When Si$_5$O$_7$Cl$_6$ (space group C2) is calculated with DFT (r2SCAN), the volume per atom is 22.2 Å3/atom.